DFT results

[HSE] AlHgCdAgTe4 (I-4): elastic Debye temperature = 171.4 K
[GGA-PBEsol] LaPt4CuGa2 (R-3m), (11-20) surface, 8.5 Å film: density of states within about 0.2 eV of the Fermi level = 0.549 states/eV per atom
[GGA-PBEsol] titanium bismuth aluminum oxide TiBiAl2O6 (R3), neutral Li interstitial defect, 40-atom cell, from the pure elements: formation energy = 0.8 eV
[r2SCAN+rVV10] bismuth aluminum oxide BiAlO3 (P4mm), Sb atom occupying a Bi lattice site, 1 in 8: substitution energy = 0.3 eV